Calculated properties

Calculations on an In atom (bonded to 4 O and 1 H; to 5 O without the defect; 1.86 Å from the defect) at an O vacancy holding one H (charge +1; as H on metal; the missing O was bonded to 1 In and 2 Zn; nearest metals Zn at 1.8 Å, In at 2.2 Å, Zn at 2.9 Å, Ga at 3.1 Å and Ga at 3.2 Å) in InGaZnO$_{4}$ (amorphous, low density, 5.24 g/cm³) with DFT-r2SCAN (remark: such values missed their lab check, which had only other elements; a learned potential made the glass) yield a quadrupole coupling C_Q of ¹¹⁵In of 329 MHz and a field-gradient asymmetry η of 0.36.
With ωB97M-V//r2SCAN+rVV10, we obtain for bis(ethylcyclopentadienyl)ruthenium adsorbed on a full inhibitor layer of acetic acid (bound by AcOH + OH* → C2H3O2* + H2O; 3.4 per nm²), less one molecule per cell, on a-SiO$_{2}$ slab with 4.1 surface OH per nm² (1.45 nm² periodic slab model) (remark: not checked against measurements; one patch of a glass that a learned potential made; the slab has a lower form) a molecular adsorption energy (negative if bound) of -0.85 eV.